{"compound": "tetragonal (P42/nmc) ZrO2 with Ba on 6.25% of the cation sites and Nb on 12.5% of the cation sites", "system": "stress-free, one quasi-random Zr26Nb4Ba2O64 cell", "method": "r²SCAN+rVV10", "remark": "the tetragonal cell is distorted, and is tetragonal only on average", "average AIM (Bader) charge of Nb [e]": 2.85, "average AIM (Bader) charge of Zr [e]": 2.69, "average AIM (Bader) charge of Ba [e]": 1.56, "average AIM (Bader) charge of O [e]": -1.32}